| Formula | Symmetry | Case | Method | Remark | Substitutional energy [eV] |
|---|---|---|---|---|---|
| tetragonal Ti₂PtNiGe₂ | P4̄m2, no. 115 | bismuth dopant on a germanium site (BiGe), 1 out of 8 | DFT-HSE06 | doubtful: it includes the strain energy of another functional's geometry | 1.7 |
| tetragonal Sn₅Ge₇ | P4̄m2, no. 115 | antimony dopant on a germanium site (SbGe) (site 4 of 4), 1 out of 14 | r²SCAN+SOC | doubtful: it includes the strain energy of another functional's geometry | 0.5 |
| hexagonal VMo₂CrN₄ | P6̄m2, no. 187 | tungsten dopant on a molybdenum site (W_{Mo}), 1 out of 8 | DFT-PBEsol | - | 0.4 |
| orthorhombic La₂Cu₂O₅ | Pbam, no. 55 | vanadium dopant on a lanthanum site, 1 out of 8 | DFT-PBEsol | doubtful | 3.2 |
| tetragonal Mg₂Pd₉In | P4/mmm, no. 123 | aluminum dopant on an indium site (AlIn), 1 out of 4 | DFT-r2SCAN | - | -0.5 |
| monoclinic InGa₄AlSb₆ | P2, no. 3 | phosphorus dopant on an antimony site (PSb) (next to 1 Al, 2 Ga and 1 In), 1 out of 24 | r²SCAN+SOC | doubtful: it includes the strain energy of another functional's geometry | -0.3 |
| As2SSe2 | C2/m | Cl substituting for Se (3-fold site), 1 in 12 | r²SCAN+D3(BJ)-ATM | - | -0.4 |
| 211 MAX phase Ta₂AlC | - | iron dopant on an aluminum site (FeAl), 1 out of 8 | DFT-PBEsol | - | 1.5 |
| rhombohedral Na₃HgF₆ | R3, no. 146 | indium dopant on a mercury site (InHg), 1 out of 4 | r²SCAN+D3(BJ)+SOC | doubtful: it includes the strain energy of another functional's geometry | -6.7 |
| rhombohedral RbK₂BiI₆ | R3, no. 146 | barium dopant on a potassium site (BaK) (site 1 of 2), 1 out of 8 | DFT-r2SCAN | - | -0.5 |
| tetragonal CdAs₂ | I4₁22, no. 98 | nickel dopant on a cadmium site (NiCd), 1 out of 8 | LAK | doubtful: it includes the strain energy of another functional's geometry | 1.7 |
| cubic Mg₂SiO₄ | Fd3̄m, no. 227 | zirconium dopant on a magnesium site (ZrMg), 1 out of 8 | DFT (LDA) | doubtful: it includes the strain energy of another functional's geometry | 3.1 |
| hexagonal ZrPt₃Al₂ | P6₃/mmc, no. 194 | nickel dopant on an aluminum site (NiAl), 1 out of 12 | DFT-r2SCAN | doubtful | 1.6 |
| hexagonal Sc₅Si₃ | P6₃/mcm, no. 193 | bismuth dopant on a silicon site (BiSi), 1 out of 12 | DFT-HSE06 | doubtful: it includes the strain energy of another functional's geometry | 0.5 |
| hexagonal Mg₂Ga | P6₃/mmc, no. 194 | lithium dopant on a magnesium site (LiMg), 1 out of 36 | MS0 | doubtful: it includes the strain energy of another functional's geometry | -0.1 |
| Pb5S2Te3 | C2/m | As substituting for Te (site 1 of 2), 1 in 9 | DFT-HSE06 | doubtful: it includes the strain energy of another functional's geometry | 1.5 |
| orthorhombic KHgC₂N₂I | Cmcm, no. 63 | indium dopant on a mercury site (InHg), 1 out of 6 | DFT (LDA) | doubtful: it includes the strain energy of another functional's geometry | 0.9 |
| tetragonal W₂Ir₃Zn | P4/mmm, no. 123 | cadmium dopant on a zinc site (CdZn), 1 out of 4 | DFT-PBEsol | - | 1.0 |
| trigonal Ba₃SrNb₂O₉ | P3̄m1, no. 164 | tin dopant on a niobium site (SnNb), 1 out of 4 | DFT-PBEsol | - | 6.2 |
| orthorhombic La₂Pd₃IrSn₄ | C222, no. 21 | indium dopant on a palladium site (InPd) (4-fold site), 1 out of 9 | DFT-HSE06 | - | 1.5 |
| triclinic Sn₃Si₅C₆Ge₂ | P1, no. 1 | antimony dopant on a silicon site (SbSi) (site 5 of 5), 1 out of 10 | r²SCAN+SOC | doubtful: it includes the strain energy of another functional's geometry | 1.1 |
| KB3H8 | P21/m | Ga substituting for B (4-fold site), 1 in 12 | rMS-RPBEl | doubtful: it includes the strain energy of another functional's geometry | 0.9 |
| Hf3Zr2TiN6 | P-3m1 | B substituting for N (site 3 of 3), 1 in 24 | DFT-r2SCAN | doubtful | 2.2 |
| A15 V₃Al | - | tin dopant on an aluminum site (Sn_{Al}), 1 out of 8 | rMS-RPBEl | doubtful: it includes the strain energy of another functional's geometry | -0.1 |
| monoclinic MgV₂P₂O₁₀ | C2/m, no. 12 | iron dopant on a vanadium site (Fe_{V}), 1 out of 6 | DFT-PBEsol | doubtful: two programs disagree under PBEsol | 4.0 |
| triclinic SrLaGa₂ | P1̄, no. 2 | germanium dopant on a gallium site (GeGa) (8-fold site), 1 out of 16 | DFT-PBEsol | - | -0.6 |
| Ge2As2Te5 | P-3m1 | Sb substituting for Ge, 1 in 8 | MS0 | doubtful: it includes the strain energy of another functional's geometry | 0.5 |
| hexagonal WSi₂ | - | cobalt dopant on a silicon site (CoSi), 1 out of 18 | DFT-PBEsol | - | 0.2 |
| orthorhombic Sc₂IrPd₃Si₄ | C222, no. 21 | silver dopant on a palladium site (AgPd) (4-fold site), 1 out of 9 | DFT-HSE06 | - | 2.4 |
| infinite-layer CaCuO₂ | - | cadmium dopant on a copper site (CdCu), 1 out of 8 | DFT-r2SCAN | - | 0.4 |
| hexagonal Sb₂Te | - | indium dopant on an antimony site (InSb) (site 2 of 3), 1 out of 24 | DFT-r2SCAN | doubtful: it includes the strain energy of another functional's geometry | -0.7 |
| monoclinic ZnCN₂ | C2, no. 5 | selenium dopant on a nitrogen site (SeN), 1 out of 16 | DFT-PBEsol | - | 2.6 |